First-principles data

## In3AlP3As (space group R3m), Se substituting for As (next to 4 In), 1 in 6
MS0 results
remark: doubtful: it includes the strain energy of another functional's geometry
substitution energy: 0.54 eV